## amorphous InGaZnO4 of low density (5.24 g/cm³), O atom (bonded to 3 Zn; 2.98 Å from the defect) at an O vacancy (charge 0; the missing O was bonded to 1 In, 1 Ga and 1 Zn; nearest metals Ga at 1.5 Å, Zn at 1.7 Å, In at 2.3 Å, Zn at 3.0 Å and Zn at 3.2 Å)
LAK on r2SCAN geometries results
remark: such values missed their lab check; a learned potential made the glass; the structure isn't a minimum in HSE06; the sign means little, as η is near 1
¹⁷O NMR quadrupolar coupling parameter C_Q: 2.87 MHz